First-principles data

PBEsol on HSE06 geometries predicts that Ba incorporated on the Hf sublattice (BaHf) in m-HfO2 (charge -1, spin 1/2, about C1 symmetry, nucleus: Hf with 7 O at 1.98 to 2.33 Å, 2.28 Å from the atom with the most spin) (remark: this charge is never the stable one) has a spin-up minus spin-down electron count in the atom's Voronoi cell of -0.009 electrons.
PBEsol on HSE06 geometries predicts that Au on Si's site next to interstitial Na in diamond cubic Si (Fd-3m) (charge -1, spin 1/2, about C1 symmetry, nucleus: Si with 3 Si at 2.32 to 2.40 Å, 1 Au at 2.46 Å and 1 Na at 2.76 Å, 3.85 Å from the atom with the most spin) has a spin-up minus spin-down electron count in the atom's Voronoi cell of 0.067 electrons.
r²SCAN on HSE06 geometries gives O incorporated on the P sublattice complexed with N incorporated on the P sublattice (OP–NP) in indium phosphide InP (charge 0, spin 1/2, about Cs symmetry, nucleus: In with 4 P at 2.56 Å, 4.25 Å from the atom with the most spin, mean of 2 alike) a spin-up minus spin-down electron count in the atom's Voronoi cell of 0.014 electrons.
HSE06 predicts that Cu incorporated on the Ge sublattice (CuGe) in rutile GeO2 (P4_2/mnm) (charge -2, spin 1/2, about C2h symmetry, nucleus: Ge with 6 O at 1.83 to 1.96 Å, 3.38 Å from the atom with the most spin, mean of 2 alike) has a spin-up minus spin-down electron count in the atom's Voronoi cell of 0.002 electrons, a l = 0 projected spin population in the atom's PAW sphere of 0.001 electrons, a Np↑ − Np↓ in the atom's PAW sphere of 0.001 electrons and a d-orbital spin population in the atom's PAW sphere of 0.001 electrons.
r²SCAN on HSE06 geometries predicts that Rh incorporated on the Mg sublattice (RhMg) in magnesium oxide MgO (charge 0, spin 1/2, about D4h symmetry, nucleus: Rh with 6 O at 2.12 to 2.28 Å, part of the defect and with the most spin) has a spin-up minus spin-down electron count in the atom's Voronoi cell of 0.778 electrons.
r²SCAN on HSE06 geometries predicts that an interstitial Cu atom complexed with Ga incorporated on the Si sublattice (Cu_i–Ga_Si) in alpha-quartz O2Si (P3_221) (charge +1, spin 1/2, about C1 symmetry, nucleus: Cu with 4 O at 1.85 to 2.37 Å, part of the defect and with the most spin) has a spin-up minus spin-down electron count in the atom's Voronoi cell of 0.689 electrons.
r²SCAN on HSE06 geometries predicts that Ni incorporated on the Zr sublattice (NiZr) in monoclinic O2Zr (charge -1, spin 1/2, about C1 symmetry, nucleus: Ni with 6 O at 1.86 to 2.19 Å, part of the defect and with the most spin) has a spin-up minus spin-down electron count in the atom's Voronoi cell of 0.958 electrons.
PBEsol on HSE06 geometries predicts that vanadium incorporated on the La sublattice in A-La2O3 (charge 0, spin 1, about C3v symmetry, nucleus: La with 7 O at 2.36 to 2.75 Å, 3.93 Å from the atom with the most spin, mean of 6 alike) has a spin-up minus spin-down electron count in the atom's Voronoi cell of 0.005 electrons.
DD-PBE0 on HSE06 geometries gives a substitutional Pt impurity (PtGe) in Ge (at the measured lattice, charge -1, spin 1/2, about Cs symmetry, nucleus: Ge with 4 Ge at 2.45 Å, 6.26 Å from the atom with the most spin, mean of 2 alike) (remark: sensitive to the k-mesh) a spin-up minus spin-down electron count in the atom's Voronoi cell of 0.011 electrons.
r²SCAN on HSE06 geometries gives P on C's site next to P on Si's site in 4H-SiC (P63mc) (4H polytype, charge +1, spin 1/2, on the hexagonal site of C and the quasi-cubic site of Si, about Cs symmetry, nucleus: P with 3 C at 1.79 to 1.80 Å and 1 P at 2.20 Å, part of the defect and with the most spin) (remark: this charge is never the stable one) a spin-up minus spin-down electron count in the atom's Voronoi cell of 0.269 electrons.
DD-PBE0 on HSE06 geometries gives an interstitial H atom complexed with S incorporated on the As sublattice (H_i–S_As) in gallium arsenide GaAs (charge +1, spin 1/2, about C3v symmetry, nucleus: Ga with 4 As at 2.44 to 2.45 Å, 5.86 Å from the atom with the most spin, mean of 3 alike) (remark: this charge is never the stable one) a spin-up minus spin-down electron count in the atom's Voronoi cell of 0.005 electrons.
r²SCAN on HSE06 geometries gives Y incorporated on the Hf sublattice complexed with La incorporated on the Zr sublattice (YHf–LaZr) in hafnium zirconium oxide HfZrO4 (Pc) (polar orthorhombic phase, Hf and Zr in alternate (001) planes, charge -1, spin 1/2, about C1 symmetry, nucleus: La with 8 O at 2.27 to 2.84 Å, part of the defect, 2.33 Å from the atom with the most spin) (remark: this charge is never the stable one) a spin-up minus spin-down electron count in the atom's Voronoi cell of 0.032 electrons.
HSE06 predicts that Y incorporated on the Hf sublattice complexed with F incorporated on the O sublattice (YHf–FO) in hafnon (HfO4Si) (charge -1, spin 1/2, about Cs symmetry, nucleus: Hf with 7 O at 2.10 to 2.23 Å and 1 F at 2.34 Å, 3.3 Å from the atom with the most spin) (remark: this charge is never the stable one) has a spin-up minus spin-down electron count in the atom's Voronoi cell of 0.016 electrons, a Np↑ − Np↓ in the atom's PAW sphere of 0.001 electrons and a d-orbital spin population in the atom's PAW sphere of 0.016 electrons.
r²SCAN on HSE06 geometries gives Si incorporated on the Al sublattice complexed with C incorporated on the Al sublattice (SiAl–CAl) in sapphire (Al2O3) (charge -1, spin 1/2, about C1 symmetry, nucleus: C with 2 O at 1.41 to 1.43 Å and 1 Si at 1.79 Å, part of the defect and with the most spin) a spin-up minus spin-down electron count in the atom's Voronoi cell of 0.708 electrons.
DD-PBE0 on HSE06 geometries gives Os incorporated on the Ti sublattice (OsTi) in rutile O2Ti (P4_2/mnm) (charge +3, spin 1/2, about D2h symmetry, nucleus: Ti with 6 O at 1.85 to 2.07 Å, 3.07 Å from the atom with the most spin, mean of 2 alike) a spin-up minus spin-down electron count in the atom's Voronoi cell of 0.013 electrons.
DD-PBE0 on HSE06 geometries predicts that P incorporated on the Si sublattice complexed with N incorporated on the O sublattice (PSi–NO) in zircon (O4SiZr) (charge -1, spin 1/2, about C1 symmetry, nucleus: Si with 4 O at 1.61 to 1.63 Å, 3.68 Å from the atom with the most spin) (remark: this charge is never the stable one) has a spin-up minus spin-down electron count in the atom's Voronoi cell of 0.005 electrons.